Q: What does ωB97M-V//r2SCAN+rVV10 with a CCSD(T) cluster correction give for the etch step (*O)2SiF(OH) + HF(g) + H2O(g) → (*O)SiF2(OH) + *OH + H2O(g) (HF breaking the Si-O back bond, with H2O as the proton's relay) on amorphous SiO2 (4.1 OH/nm²) (one Si at the site coordinated before the step to F at 1.59 Å and O at 1.59, 1.61 and 1.63 Å, 1.45 nm² simulation cell) (remark: not checked against measurements; a better way to the gas may need less; one patch of a glass that a learned potential made; one site of one small amorphous model; the reference surface relaxed to a lower form; the surface is metastable, as it has a lower form)?
A: The desorption energy (E_des) of the gas-phase product is 0.64 eV.